HSE12s run on Al2C2Hf3Zr3 (No. 8) (remark: doubtful: it includes the strain energy of another functional's geometry) finished: energy of mixing from Zr3AlC and Hf3AlC in the Cmcm structure = -0.455 meV/atom
HSE run on Al2C2Hf5Zr (No. 38) (remark: doubtful: it includes the strain energy of another functional's geometry) finished: energy of mixing from Zr3AlC and Hf3AlC in the Cmcm structure = -0.217 meV/atom